First-principles data

Formula & Functional & Remark & Result & experiment \\
\hline
SrNb₆O₁₆(010) (Amm2) on a MgSe(100) (Fm-3m) substrate & r2SCAN+rVV10 with HSE06 band edges & - & valence band step from MgSe to SrNb₆O₁₆ -2.97 eV; conduction band step from MgSe to SrNb₆O₁₆ -2.37 eV & - \\
P-3m1 BaMg2P2(10-11) on F-43m ZnTe(100) & r2SCAN+rVV10 with HSE06 band edges & - & valence band step from ZnTe to BaMg₂P₂ -0.28 eV; conduction band step from ZnTe to BaMg₂P₂ -0.56 eV & - \\
PtAs₂(110) (Pa-3) on a ScAlN₂(010) (Pmc2₁) [wurtzite (10-10)] substrate & r2SCAN+rVV10 with HSE06 band edges & - & valence band step from ScAlN₂ to PtAs₂ 1.96 eV & - \\
InGaP₂(001) (P-4m2) [zincblende (100)] on a CuBr(100) (F-43m) substrate, lattice match 2 & hybrid DFT (HSE06) & not checked against measurements & valence band step from CuBr to InGaP₂ -0.52 eV; conduction band step from CuBr to InGaP₂ -0.90 eV & - \\
MgTi₂O₅(001) (Cmcm) on a CuPN₂(110) (I-42d) substrate & r2SCAN+rVV10 with HSE06 band edges & - & valence band step from CuPN₂ to MgTi₂O₅ -1.86 eV; conduction band step from CuPN₂ to MgTi₂O₅ -0.69 eV & - \\
Fm-3m CaTe(100) on P2/c ScNbO4(010) & r2SCAN+rVV10 with HSE06 band edges & - & valence band step from ScNbO₄ to CaTe 3.79 eV; conduction band step from ScNbO₄ to CaTe 0.68 eV & - \\
Zn₂V₂O₇(021) (C2/m) on a ZnS(110) (F-43m) substrate & r2SCAN+rVV10 with HSE06 band edges & - & valence band step from ZnS to Zn₂V₂O₇ -1.87 eV; conduction band step from ZnS to Zn₂V₂O₇ -1.83 eV & - \\
AgAlSe₂(103) (I-42d) on a CuGaTe₂(103) (I-42d) substrate & r2SCAN+rVV10 with HSE06 band edges & not checked against measurements & valence band step from CuGaTe₂ to AgAlSe₂ -1.21 eV; conduction band step from CuGaTe₂ to AgAlSe₂ -0.10 eV & - \\
LaYO₃(110) (Pnma) on an InVO₄(011) (Cmcm) substrate & r2SCAN+rVV10 with HSE06 band edges & - & valence band step from InVO₄ to LaYO₃ 1.46 eV; conduction band step from InVO₄ to LaYO₃ 3.17 eV & - \\
P-4m2 InGaP2(112) [zincblende (110)] on I-42d ZnSnP2(110), fit 3 & r2SCAN+rVV10 & not checked against measurements & valence band step from ZnSnP₂ to InGaP₂ -0.05 eV; conduction band step from ZnSnP₂ to InGaP₂ 0.04 eV & - \\
GaP(110) (F-43m) on a Ge(110) (Fd-3m) substrate & hybrid DFT (HSE06) & - & valence band step from Ge to GaP -1.12 eV & the interface of Ge with GaP: valence band offset = 0.8 eV (Ge's edge is the higher, Ge overlayer on f substrate, photoemission) \\
R3m MoS2(0001) on Pca21 CoAsS(120) & r2SCAN+rVV10 with HSE06 band edges & - & valence band step from CoAsS to MoS₂ 0.12 eV; conduction band step from CoAsS to MoS₂ -0.25 eV & - \\